Simulation summary

When the third intermediate in the aqueous cleavage of the Si-O bond of SiF3-OSi(OH)3 (a cluster model of SiO2) by H3PO4 (6 further explicit waters, etchant at 1 mol/L, associative path; at this point: adduct) is calculated with ωB97M-V/SMD//B3LYP-D4, the WBI of the Si–O bond to the leaving group is 0.41, the IAO-derived charge of the silicon center is 1.95 e and the intrinsic atomic orbital (IAO) charge of the departing oxygen is -0.83 e.
We ran LAK on r2SCAN geometries on an In atom (bonded to 5 O at 2.07 to 2.51 Å) in a-In-Zn-O (cation ratio In:Zn = 1:2) (quenched sample no. 6, free of defects) (remark: such values missed their lab check, which had only other elements; a learned potential made the glass) and found that its ¹¹⁵In quadrupolar coupling constant C_Q is -145 MHz.
We ran HISS on the Zn interstitial at the a-SiO₂/a-InGaZnO₄ interface, structural model 2 (6.6 Å into the amorphous InGaZnO4 from interface 2, bonded to 4 O at charge +2, Fermi level at the VBM of amorphous InGaZnO4, against hcp Zn) (remark: one site in one model; includes a wider rearrangement of the stack; the defect moves or rebonds away from this site; not converged with the cell's size; a hybrid's energy for a metal is a doubtful reference; not checked against measurements) and found that its E_f (q = +2) is -6.68 eV.
We ran HSE06 on a vacancy–calcium defect pair (Va_{O}–Ca_{Zr}) in monoclinic ZrO₂ (P2₁/c) (charge +1, spin 1/2, on the O site with 3 Zr at a mean 2.09 Å, about C1 symmetry, nucleus: Zr with 7 O at 2.05 to 2.25 Å, 2.25 Å from the atom with the most spin) (remark: this charge is never the stable one; the isotropic part lacks core polarization) and found that its anisotropic component (A∥ − A_iso)/2 of the ⁹¹Zr hyperfine tensor is 0.45 MHz.
When the reaction O-H* + O-Ti(NMe2)3* → (O)2Ti(NMe2)2* + HNMe2 (later ligand exchange; following O-H* + Ti(NMe2)4 → O-Ti(NMe2)3* + HNMe2; the grafted Ti is bonded to one O of the surface) on OH/H-terminated Si(100)-(2×1) (one of each per dimer, all OH on the same side of the dimer row) (1.18 nm² supercell) is calculated with RPBE//r2SCAN+rVV10 (remark: r2SCAN+rVV10 missed its lab check on barriers; may be largely strain; the saddle covers only part of the step), the reaction barrier is 0.24 eV, the back-reaction barrier from the surface-bound products is 0.42 eV and the overall energy barrier including desorption (largest rise from any state to a subsequent one) is 0.24 eV.
When strontium at the lanthanum position in A-La₂O₃ (overall spin moment 2 μB when the defect charge is +1, 1 μB when it is 0) is calculated with HISS (remark: the same atoms are lower as another defect; such values missed their lab check), the reorganisation energy λ for q = +1, starting at the q = 0 equilibrium geometry is 1.11 eV, the Huang-Rhys parameter for charge state +1, from the relaxed geometry of charge state 0 is 42, the effective phonon energy ħΩ in charge state +1, along the +1/0 configuration coordinate is 21 meV, the reorganisation energy λ for q = 0, starting at the q = +1 equilibrium geometry is 1.18 eV, the Huang-Rhys parameter for charge state 0, from the relaxed geometry of charge state +1 is 43 and the effective phonon energy ħΩ in charge state 0, along the +1/0 configuration coordinate is 23 meV.
We ran HSE06 on an H at an O vacancy site in amorphous In Zn oxide with In and Zn in the atomic ratio 5:1 (Fermi level at Ec, μ referenced to ½E[O₂] and ½E[H₂]) (remark: a learned potential made the glass; not checked against measurements; some of its traps are shallow in r2SCAN, and may ionise in a larger cell; at some sites another trap is over 1 eV lower) and found that its site-to-site variation (standard deviation) of ΔHf for the defect with charge -1 is 0.54 eV.
We ran r²SCAN on V_O with H and F added, near the amorphous HfO₂/amorphous InGaZnO₄ interface (at a depth of 0.0 Å in amorphous HfO₂ from interface 1) (remark: one site in one model; includes a wider rearrangement of the stack; a lower structure may be missing; not checked against measurements) and found that its defect passivation energy versus isolated H₂ and F₂ molecules, negative if exothermic, EF at mid-gap of amorphous InGaZnO₄ is -4.81 eV and its reaction energy for defect + HF → passivated defect (negative if exothermic), Fermi level at midgap of amorphous InGaZnO₄ is -1.99 eV.
We ran optB88-vdW//rev-vdW-DF2 on the reaction Ru(EtCp)(dmpd)* → Ru(EtCp)* + dmpd* on Ru(0001) precovered with 7.5 CO per nm² (1.59 nm² cell, dmpd: 2,4-dimethylpentadienyl) (remark: the same calculation in rev-vdW-DF2 missed its lab check on clean surfaces' barriers; the barrier may be too high, as the path starts above the reactants' lowest state; any barrier to entering the layer is left out; DFT didn't follow the whole path) and found that its saddle-point energy with respect to the gaseous reactant is 0.12 eV.
We ran ωB97X-D3(BJ) on the bimolecular gas-phase exchange NiCl₂ + Al(C₂H₅)₃ → Ni(C₂H₅)Cl + Al(C₂H₅)₂Cl and found that its bond length r(Ni–Cl) (reactant 1, reacting bond) is 2.07 angstrom, its Mayer bond order of the reacting Ni-Cl bond in the first reactant is 1.15, its Hirshfeld charge of Ni in the first reactant is 0.41 e, its Al–C interatomic distance for the bond undergoing reaction in the second reactant is 1.96 angstrom, its Al-C Mayer BO (reacting bond, reactant 2) is 1.03 and its Hirshfeld charge on Al in the second reactant is 0.57 e.
We ran ωB97M-V/C-PCM//B3LYP-D4 on the aqueous cleavage of the Si-O bond of Si-OH at a corner of the cube Si8O12, whose other corners bear H (a cluster model of SiO2) by H3PO4 (3 additional explicit H₂O, etchant at 1 mol L⁻¹, associative reaction path) (remark: this method missed its lab check; the change with temperature is unreliable; a structure keeps a stray imaginary mode; the vibrations don't confirm a saddle) and found that its log10 of the pseudo-first-order Eyring rate constant per bond in s⁻¹ at 80 °C and 1 mol/L etchant is -1.6 and its log10 of the pseudo-first-order Eyring rate constant per bond in s⁻¹ at 160 °C and 1 mol/L etchant is -1.1.
We ran r²SCAN on an H at an O vacancy site in amorphous In Sc oxide with In and Sc in the atomic ratio 5:1 (Fermi level at Ec, μ referenced to ½E[O₂] and ½E[H₂]) (remark: a learned potential made the glass; not checked against measurements) and found that its site-to-site variation (standard deviation) of ΔHf for the defect with charge +1 is 0.24 eV.
When the reaction O-Fe(C5H5)* + HCOOH → O-Fe(O2CH)* + CpH (co-reactant's ligand exchange; following O-H* + FeCp2 → O-Fe(C5H5)* + CpH; the grafted Fe is bonded to one O and one OH of the surface) on α-cristobalite SiO₂(101) with single silanols (one OH per surface Si) at 4.9 per nm² (1.63 nm² surface cell) is calculated with transition-state theory on RPBE//r2SCAN+rVV10 (remark: r2SCAN+rVV10 missed its lab check on barriers), the log10 of the rate in s⁻¹ per unoccupied site for gas-phase reactant at 1 Torr crossing the barrier at 100 °C is -0.5, the log10 of the rate in s⁻¹ per unoccupied site for gas-phase reactant at 1 Torr crossing the barrier at 200 °C is -0.2, the log10 of the rate in s⁻¹ per unoccupied site for gas-phase reactant at 1 Torr crossing the barrier at 300 °C is 0.0 and the log10 of the rate in s⁻¹ per unoccupied site for gas-phase reactant at 1 Torr crossing the barrier at 400 °C is 0.1.
We ran rev-vdW-DF2 on an ordered monolayer of the phosphonic acid C6H7O3P (R-PO(OH)2 → RPO3H* + ½ H2, R = phenyl) on bare CoSi2(111), ending in a Si-Co-Si trilayer (molecules packed at 3.28 per nm², 2 to a cell) (remark: this kind of calculation missed its lab check; such tilts were far too large; a proton has passed between the heads, so the equation gives their average form) and found that its average tilt of the tails away from the perpendicular to the surface is 41 deg.
We ran TASK on V_O near the a-SiO₂/1L-MoS₂ interface (layer: amorphous SiO₂, distance from interface 1: 5.1 Å, bonded atoms: 2 Si) (remark: one site in one model; not converged with the cell's size; the same calculation in HSE06 missed its lab check) and found that its effective electron correlation energy, U_eff, of the defect in charge state +1 is -1.50 eV.
We ran HSE06 on interstitial O in amorphous InGaZnO4 of low density (5.53 g/cm³) (at a site where it rests at charge 0 as a peroxide ion, with O bonded to Ga at 1.87 Å, Zn at 1.95 Å, and O bonded to Zn at 1.96 Å, Zn at 2.19 Å) (remark: a learned potential made the glass; not checked against measurements, and a related check on crystals missed; one site in one model; includes a lasting rearrangement of the glass) and found that its transition level (0/2-) above Ev is 1.04 eV.
When the aqueous cleavage of the Si-Cl bond of Si(SiH3)3-Cl (a cluster model of silicon after a halogen's etch) by acid hydrolysis with H3O⁺ (4 further explicit waters, etchant at 1 mol/L, associative path) is calculated with r2SCAN-D4/SMD//B3LYP-D4 (remark: this method missed its lab check; in ωB97M-V/SMD it lies below a neighboring minimum, so is no barrier from that side; probably too high, as the hydronium must stay beside the bond), the ΔG‡(TS1) vs. separated reactants (Si–O formation, 25 °C) is 46.9 kJ mol⁻¹.
We ran RPBE on a single Pt atom adsorbed on clean RuO₂(110) (unreacted adsorbed state) (remark: the same calculation in r2SCAN+rVV10 missed its lab check; the slab's magnetism may be an artefact) and found that its −E_ads, relative to the free atom (positive for stable adsorption) is 2.61 eV.
We ran HSE06-D3(BJ)//r2SCAN+rVV10 on the reaction N2H4(g) + Cl* → N2H3* + HCl(g) (exchange with a surface group; the molecule's H atom bonds to the surface group's Cl atom, and the rest of the molecule stays on the surface) at a surface Ga atom on otherwise clean GaN(11-20) (a neighbouring N bears H, 1.14 nm² cell) (remark: its k-points omit Γ, so the gap may be too wide) and found that its calculated E_LUMO − E_HOMO of the thin slab before the step (surface states counted) is 3.69 eV, its slab HOMO energy vs. vacuum before reaction is -6.79 eV, its vacuum-referenced LUMO level of the slab prior to the reaction is -3.11 eV, its calculated thin-slab band gap with surface states for the product surface after any gaseous product has desorbed is 3.73 eV, its position of the slab's highest filled level on the vacuum scale following the reaction and release of any volatile product is -5.72 eV and its vacuum-referenced LUMO level of the slab after the step and desorption of any gaseous product is -1.98 eV.
When an In atom (bonded to 4 O; 3.69 Å from the defect) at an O vacancy holding one H (charge +1; as H on metal; the missing O was bonded to 2 In and 2 Zn; nearest metals Zn at 1.9 Å, In at 2.2 Å, In at 2.4 Å, Zn at 2.7 Å and Zn at 3.6 Å) in amorphous In-Zn oxide (In:Zn = 1:5) is calculated with r²SCAN (remark: such values missed their lab check, which had only other elements; a learned potential made the glass), the ¹¹⁵In quadrupolar coupling constant C_Q is -216 MHz and the EFG asymmetry parameter η is 0.25.
When the reaction O-H* + Ti(OMe)4 → O-Ti(OMe)3* + MeOH (first ligand exchange) on hydroxylated α-Al₂O₃(0001), with 15.3 bridging OH per nm² (1.37 nm² supercell) is calculated with RPBE//r2SCAN+rVV10 (remark: r2SCAN+rVV10 missed its lab check on barriers; a higher saddle may lie on the way), the activation energy from the adsorbed state is 1.13 eV, the TS energy relative to isolated reactants is 1.52 eV, the back-reaction barrier from the surface-bound products is 1.03 eV and the overall energy barrier including desorption (largest rise from any state to a subsequent one) is 1.52 eV.
We ran r²SCAN on an extra In atom in amorphous Ga2O3 (Fermi level at mid-gap) (remark: not checked against measurements; a learned potential made the glass) and found that its energetically favored charge state is 3 e.
We ran rev-vdW-DF2 on SiH₃Cl* dissociation to SiH₂Cl* + H* on the (101̄2) face of Si-terminated NbSi₂ carrying 7.8 CH₃O per nm² (surface cell area 1.53 nm²) (remark: this method missed its lab check on clean surfaces' barriers; the surface itself rearranges; an adsorbed state may be short-lived; it may split as it lands; the layer rearranges into a higher form than its reference, and a lower one may exist; the barrier may be far too high, as the top wasn't joined to the reactant; no saddle, as the path falls straight to the products) and found that its maximum energy along the proposed reaction path, relative to the adsorbed reactant is 0.81 eV.
We ran r2SCAN+rVV10 on rescaled rev-vdW-DF2 geometries on Al-terminated NiAl(100) with subsurface interstitial H (H areal density 1.5 nm⁻², energetically preferred site between 2.15 and 4.3 Å deep) (remark: the same calculation in rev-vdW-DF2 missed its lab check on pure metals; the clean slab may be magnetic) and found that its absorption energy per H atom with respect to H₂ gas (negative when exothermic) is 0.75 eV.